First-principles data

formula; symmetry; case; method; remark; result
CaFe₂HfO₆; #155; -; revTPSS; doubtful: it includes the strain energy of another functional's geometry; E_form -2.12 eV atom⁻¹
MoSe₂Te₂W; #156; -1.5% biaxial strain in the (0001) plane, other dimensions held; r2SCAN+rVV10; -; hole eff. mass (directional harmonic avg.) 1.065 m_0
Fe₃MnPd₂Pt₂; #47; -; PET-OMat-S (machine-learned potential); -; E_form -0.13 eV atom⁻¹
CCr₂MoN₂; #38; at 6 GPa; DFT (PBEsol); -; "a-axis length 2.651 angstrom; b 2.728 angstrom; length of lattice vector c 14.07 angstrom; mass per unit volume 7.831 g/cm^3; avg. NN distance rNN 2.037 angstrom; shortest N–neighbor distance in the first coordination shell 2.024 angstrom"